compound; symmetry; case; theory; result
trigonal SnGeSi4; P3m1, trigonal; indium-on-germanium substitution (In_Ge) (next to 1 Ge and 3 Si), 1 of 6 replaced; DFT (r2SCAN); "lattice constant a 4.007 Å; lattice constant c 19.90 Å; mean distance from the doped site to its 4 nearest neighbours 2.559 Å; change in volume per atom 1.196 %"
rhombohedral MoSr3O6; R-3, rhombohedral; -; hybrid DFT (HSE06); "lattice constant a 9.789 Å; lattice constant c 11.45 Å"
rhombohedral Zn5CdS6; R3, rhombohedral; chlorine-on-sulfur substitution (Cl_S) (site 4 of 4), 1 of 12 replaced; DFT (r2SCAN); "lattice constant a 6.788 Å; mean distance from the doped site to its 4 nearest neighbours 2.602 Å; change in volume per atom 3.253 %"
monoclinic RuV11; C2/m, monoclinic; tungsten-on-vanadium substitution (W_V) (site 1 of 5), 1 of 22 replaced; DFT-PBEsol; "lattice constant a 7.272 Å; lattice constant b 12.53 Å; lattice constant c 4.206 Å; mean distance from the doped site to its 8 nearest neighbours 2.587 Å; change in volume per atom 0.952 %"